We ran r²SCAN on HSE06 geometries on Tc on Zr's site in monoclinic ZrO2 (P21/c) (charge -1, spin 1, about C1 symmetry, nucleus: O with 1 Tc at 2.00 Å and 2 Zr at 2.06 to 2.10 Å, 2.0 Å from the atom with the most spin) and found that its ¹⁷O quadrupole coupling constant is -2.36 MHz and its Voronoi spin population of the atom is 0.075 electrons. When Pca2₁ HfO2 with 6.25% Sr on cation sites, compensated by vacancies on 3.12% of O sites (uniform cation-plane-crossing switching path through Pbcm (oxygen crosses), (001) film, ε_biax = -2%, one quasirandom Hf30Sr2O62 cell) is calculated with r²SCAN+rVV10, the average anion displacement relative to the cations is 0.660 angstrom and the anion effective charge Z_eff averaged over its displacement is -1.97 e. We ran rev-vdW-DF2 with HSE06 band edges on interstitial oxygen in luzonite-type Ga0.75Al0.25As (chemically ordered alloy, elemental reservoirs (Δμi = 0 for all species)) (remark: a lower state may be missing; not checked against measurements) and found that its defect formation energy with EF halfway between the VBM and CBM is -1.55 eV and its favored charge state for the Fermi level at the gap center is 0.00 e. When O-doped Al Σ5 (210)[001] symmetric tilt grain boundary (fcc) (ground-state solute position, one solute per 0.89 nm² of boundary) is calculated with r²SCAN, the minimum O-Al distance from the solute is 1.88 angstrom and the Voronoi volume VV of solute O is 11.0 Å3. We ran r²SCAN on an O atom (bonded to 3 Ga; 2.84 Å from the defect) at an O vacancy holding one H (charge -1; as H on metal; the missing O was bonded to 1 In, 2 Ga and 1 Zn; nearest metals Ga at 1.7 Å, Zn at 2.1 Å, In at 2.3 Å, Ga at 2.6 Å and Ga at 3.4 Å) in amorphous In-Ga-Zn oxide (In:Ga:Zn = 1:4:1) (remark: such values missed their lab check; a learned potential made the glass; metals trap two of the electrons, and in HSE06 such forms are almost never as stable as charge +1; includes a lasting rearrangement of the glass) and found that its C_Q(¹⁷O) is 5.52 MHz and its ηQ is 0.24. We ran ωB97M-V with measured sublimation enthalpies and rev-vdW-DF2's formation energy of the solid on the reaction 5 Mo(CO)6(g) + 3/2 Si2H6(g) → Mo5Si3(s) + 30 CO(g) + 9/2 H2(g) (remark: this method missed its lab check) and found that its ΔH(298 K) of reaction is 6.98 eV. When tantalum substituting for titanium in rutile TiO2 (P4_2/mnm) (charge 0, spin 1/2, about C2v symmetry, nucleus: Ti with 6 O at 1.92 to 2.00 Å, 3.56 Å from the atom with the most spin, mean of 2 alike) is calculated with HSE06 (remark: not checked against measurements; the defect's images may have set the spin's place), the CQ(⁴⁷Ti) is -14.5 MHz and the quadrupolar asymmetry parameter ηQ is 0.33. We ran PBEsol ΔSCF on HSE06 geometries on an O atom (bonded to 2 Si at 1.62 to 1.63 Å with an angle of 143°; 5.2 Å from the defect's centre; 4.5 Å into the amorphous SiO2 from the other interface) at an O vacancy (charge 0; 4.6 Å into the amorphous SiO2 from the interface) in a stack of orthorhombic Hf0.5Zr0.5O2(100)/amorphous SiO2 stack (remark: atoms' shifts narrowly missed their lab check; one small model of the interface; the alloy is an ordered stand-in; includes this model's interface dipole) and found that its O 1s core-level binding-energy shift relative to the mean line inside the defect-free orthorhombic Hf0.5Zr0.5O2 is 1.68 eV, its initial-state part of the O 1s CLS referenced to the defect-free o-Hf0.5Zr0.5O2 mean line is 0.08 eV and its final-state relaxation contribution to the O 1s binding energy shift relative to the average for atoms inside pristine orthorhombic Hf0.5Zr0.5O2 is 1.60 eV. When a B atom (in BClHO; bonded to O and Cl, and to O of the surface) of the adsorbed product of the step O-BCl2* + H2O → O-BCl(OH)* + HCl (earlier: BCl3 binds at O-H and loses Cl as HCl) on amorphous InGaZnO4 with 6.9 OH groups/nm² (adsorbate coverage of 0.86 per nm²) is calculated with r²SCAN+rVV10 (remark: one small patch, and a learned potential made the glass; the surface is metastable, as it has a lower form; the product may have lower forms), the B–O bond length is 1.36 angstrom, the B–Cl bond length is 1.83 angstrom, the adsorbate–substrate bond distance d(B–O) is 1.33 angstrom and the vertical distance above the highest heavy atom of the adsorbate-free surface is 0.2 angstrom. When the reaction Al(NMe2)2* + F* + HNMe2(g) → Al(NMe2)3* + HF(g) at a top Al atom (originally bonded to 6 F) on α-AlF3(01-12) at its sixfold site (1.92 nm² cell) is calculated with HSE06-D3(BJ)//r²SCAN+rVV10 (remark: not checked against measurements; a state may be metastable), the ligand uptake energy (negative = exothermic) is 1.00 eV. We ran PBEsol on HSE06 geometries on Al on Si's site next to Zr on Si's site in alpha-quartz SiO2 (P3221) (charge 0, spin 1/2, about C1 symmetry, nucleus: Si with 4 O at 1.60 to 1.62 Å, 5.45 Å from the atom with the most spin) (remark: HSE06, which gave the structure, may spread the hole too far) and found that its Voronoi spin population of the atom is 0.000 electrons. We ran optB88-vdW on rev-vdW-DF2 geometries on an ordered monolayer of the alkyne C20H38 (R-C≡CH → RCC* + ½ H2, R = octadecyl) on unmodified TiN (100) surface (remark: not checked against measurements; a small difference, which magnifies errors) and found that its differential reaction energy per molecule from 3.20 to 3.74 molecules/nm² (negative = favorable) is -2.3 eV and its differential reaction energy per molecule from 3.74 to 4.48 molecules/nm² (negative = favorable) is -2.6 eV. We ran r²SCAN on HSE06 geometries on C on Al's site next to Ca on Al's site in alpha-Al2O3 (R-3c) (charge -1, spin 1/2, about C1 symmetry, nucleus: O with 1 C at 1.43 Å and 3 Al at 1.91 to 2.11 Å, 1.43 Å from the atom with the most spin) (remark: in a test radical the isotropic part was over 25% off the all-electron value) and found that its ¹⁷O isotropic hyperfine coupling constant is -43.2 MHz and its ¹⁷O anisotropic HFCC A_aniso (A∥ = A_iso + 2A_aniso) is -10.4 MHz. We ran RPBE on rescaled PBEsol geometries on the solute Mn on the (111) surface of Rh (Fm-3m) (unreconstructed, with the B step (close-packed, with a triangular microfacet), on the vicinal (332) surface with terraces 12.3 Å wide, one Mn per 8.0 Å of step) (remark: the same calculation in r2SCAN+rVV10 missed its lab check) and found that its step binding energy (most stable step site vs. most stable terrace site, positive if the step is favored) is 0.14 eV, its change in step energy per unit length on moving Mn from the terrace to the step is -17 meV/Å, its log10 of the step-to-terrace site occupancy ratio (most stable site of each, dilute Boltzmann estimate at 25 °C) is 2.4, its log10 of the step-to-terrace site occupancy ratio (most stable site of each, dilute Boltzmann estimate at 200 °C) is 1.5 and its log10 of the step-to-terrace site occupancy ratio (most stable site of each, dilute Boltzmann estimate at 400 °C) is 1.1. We ran HSE06 on r²SCAN geometries on InGaZnO4 in the R3m structure with 11.1% Sc occupancy of the Zn positions (dopant density 1.4×10²¹ cm⁻³) (crystalline, Ga and Zn in distinct layers, ordered neutral dopants, lattice constants fixed at pristine r2SCAN values, SOC neglected) (remark: this method missed its lab check) and found that its theoretical band gap change of the undoped host at the same electron concentration in a jellium background is -0.130 eV, its optical band gap widening (undoped host, same electron concentration, jellium background) is 1.257 eV, its electron optical mass in the jellium-doped pure host at equal carrier density is 0.443 m₀ and its Drude plasma frequency of the pristine host with the same electron concentration and a uniform compensating background is 2.06 eV. When the reaction cyclo[CH(Si)CHCHCHCH]* → (Cp)* + Si* on Co/Si-terminated CoSi2(110) is calculated with harmonic transition-state theory on r²SCAN+rVV10//rev-vdW-DF2 (remark: the same calculation in rev-vdW-DF2 missed its lab check on barriers), the log10(k1/s⁻¹), forward step, T = 200 °C is 4.1, the log10(k1/s⁻¹), forward step, T = 300 °C is 5.6, the log10(k1/s⁻¹), forward step, T = 400 °C is 6.7 and the log10 of the reverse reaction rate per site in s⁻¹ at unit coverages and 300 °C is 6.7. We ran LAK with a full core hole on r²SCAN geometries on an O atom (neighbours Ga at 1.83 Å (which has 4 O), Ga at 1.89 Å (5 O), In at 2.14 Å (5 O)) in amorphous In-Ga oxide (In:Ga = 1:5) (defect-free, quenched sample 4, 1 eV broadening, energy scale calibrated to ZnO's measured peak) (remark: such values missed their lab check; a learned potential made the glass) and found that its O K-edge onset energy (σ = 0.25 Mb) is 532.26 eV, its center of mass of the O K-edge XAS spectrum between 528 and 548 eV is 538.92 eV, its 1st peak energy in O K-XANES (of 3 peaks) is 534.0 eV, its energy of the 2nd of 3 peaks in the O K-edge XANES is 536.0 eV and its position of the 3rd of 3 oxygen K-edge X-ray absorption peaks is 540.1 eV. We ran dielectric-dependent range-separated hybrid r²SCAN on Bi substituting for Mo in free-standing monolayer 2H-MoSe2 (remark: a charge is only barely stable) and found that its highest thermodynamically stable charge state is 1 e and its stable charge state, min. is -2 e. When the reaction SiH2* → SiH* + H* (decomposition of an adsorbed fragment; the group's H moves to a surface Si atom that is two bonds from its site) bridging the two atoms of one dimer (Si and Si) on otherwise bare Si0.5Ge0.5(001)-2×1 surface, biaxially strained by −2.0% to match the in-plane lattice of Si (2.36 nm² slab cell) is calculated with HSE06-D3(BJ)//r²SCAN+rVV10 (remark: not checked against measurements; one random arrangement of the alloy; the path was followed in a higher electronic state), the reaction energy ΔE is 0.17 eV. We ran r²SCAN+rVV10 on the reaction Si-O + H2S → Si-SH + H-O of one molecule with one Si-O bond in amorphous SiOCN (hydrogen content 11 at.%, cell composition Si40O40N18C10H14) (for one 1.63 Å Si–O bond chosen for its low-energy transition state, attacked Si coordinated by 4 O, leaving O by 2 Si, Si–O–Si angle 156°) (remark: the glass is a bond-switching model) and found that its zero-point shift in the energy of the molecular precursor state at the bond (free gas and empty glass as reference) is 0.03 eV, its transition-state ΔZPE with respect to the free molecule and the bare glass is 0.03 eV and its zero-point energy correction to the reaction energy (relative to the free gas and the empty glass) is 0.16 eV. We ran ωB97X-D3(BJ) on the gas-phase oxidative addition of HF to RhCl(CO) to form RhHClF(CO) and found that its F–H distance in the product (broken bond) is 2.57 angstrom, its F-H Mayer BO (cleaved bond, product) is 0.00, its length of the newly formed Rh–F bond in the product is 1.92 angstrom, its product Mayer bond order for the newly created Rh–F bond is 0.69, its length of the newly formed Rh–H bond in the product is 1.49 angstrom and its product Mayer bond order for the newly created Rh–H bond is 0.91. When polar orthorhombic (Pca21) HfO2 with Mg on 6.25% of the cation sites and compensating vacancies on 3.12% of the O sites (clamped to the polar phase's (111) plane at +2% biaxial strain, in its own lowest orientation, one quasi-random Hf30Mg2O62 cell) is calculated with r²SCAN (remark: not checked against measurements), the ΔE relative to the polar Pca2_1 film is 0.5 meV per formula unit. When a Ga atom (bonded to 5 O; 3.49 Å from the defect) at an O vacancy holding one H (charge -1; as H on metal; the missing O was bonded to 3 Ga; nearest metals Ga at 1.2 Å, Ga at 1.8 Å, Ga at 2.8 Å, Ga at 2.9 Å and Zn at 3.5 Å) in gallium zinc oxide (amorphous, 2 Ga per 1 Zn) is calculated with LAK on r²SCAN geometries (remark: such values missed their lab check; a learned potential made the glass; metals trap two of the electrons), the ⁷¹Ga C_Q is 9.1 MHz. We ran rev-vdW-DF2 on CH2CH2OH adsorbed on Mo(110) already carrying 10.7 O adatoms per square nanometre (simulation cell of 1.12 nm² in the surface plane) (remark: the layer rearranges into a lower form than its reference; the layer has a lower arrangement that the search missed) and found that its net adsorbate charge (Bader partitioning of the electron density) is -0.27 e, its ΔΦ_ads is -1.01 eV and its largest harmonic frequency of the adsorbed species is 3478 1/cm.